α-cristobalite SiO<sub>2</sub>(101) with a surface NH<sub>2</sub> density of 4.9 nm⁻², RuO4 adsorbed, 1.63 nm² of surface per supercell by r2SCAN+rVV10 (remark: not checked against measurements; the slab has a lower form; the surface is metastable, as it has a lower form) => adsorption energy for molecular (undissociated) adsorption, negative if favourable -0.50 eV
Ru self-adatom on hcp Ru(10-12), in a larger cell of 128 sites, ideal cut, lowest-energy termination by DFT (PBEsol) (remark: not checked against measurements) => energy of formation relative to the bulk 0.52 eV
Si, S<sub>Si</sub>-V<sub>Si</sub>, charge +1, spin 1/2, about Cs symmetry, nucleus: Si with 4 Si at 2.35 to 2.36 Å, 3.83 Å from the atom with the most spin, mean of 2 alike by r2SCAN on HSE06 geometries => local spin population from Voronoi analysis 0.037 electrons
reaction 2 TaBr5(g) + 13/3 [Al(CH3)2Cl]2(g) → Ta2Al(s) + 13/3 Al(CH3)Cl2(g) + 10/3 AlBr3(g) + 13 CH3(g) by ωB97M-V with measured sublimation enthalpies and rev-vdW-DF2's formation energy of the solid (remark: this method missed its lab check) => ΔH<sub>r</sub> at 298 K 24.52 eV
amorphous phase of In-Ga-Zn-O with 2:2:1 cation stoichiometry, In atom (with a share of the trapped electrons; neighbours O at 2.14, 2.19, 2.25 and 2.64 Å; nearest metal Zn at 2.62 Å; 3.21 Å from the defect) at interstitial H (charge -1; as a hydroxyl; nearest metals In at 2.6 Å, In at 2.8 Å, In at 2.9 Å, Ga at 3.0 Å and In at 3.1 Å) by HSE06 on r2SCAN geometries (remark: such values missed their lab check, which had only other elements; a learned potential made the glass; the structure isn't a minimum in HSE06; metals trap two of the electrons, and in HSE06 such forms are almost never as stable as charge +1; includes a lasting rearrangement of the glass) => ¹¹⁵In C_Q -373 MHz, EFG tensor asymmetry 0.54
beta-Si<sub>3</sub>N<sub>4</sub>, Ti<sub>Si</sub>-V<sub>N</sub>, charge -1, on the N site with 3 Si at 1.73 Å, atom: Ti with 3 N at 1.96 to 2.08 Å and 1 Si at 2.51 Å, part of the defect by HSE06 ΔSCF on r2SCAN geometries (remark: such values missed their lab check, which had only other elements) => Ti 2p core-level binding energy shift relative to substitutional Ti on the Si site in charge state 0 -2.23 eV
Al1 Ru1 (Pm-3m), isolated 0.84 nm thick (110) slab, number of atomic layers N = 4 by RPBE on rescaled r2SCAN geometries (remark: functionals differ widely on its moments) => N(E<sub>F</sub>) 0.922 states/(eV atom)
amorphous phase of In-Ga-Zn-O with 10:1:1 cation stoichiometry, O atom (bonded to 3 In and 1 Zn at 2.12 to 2.32 Å), undefected host, quenched structure no. 1 by r2SCAN with semicore states (remark: such values missed their lab check; a learned potential made the glass; the sign means little, as η is near 1) => nuclear quadrupole coupling constant C_Q of ¹⁷O 2.21 MHz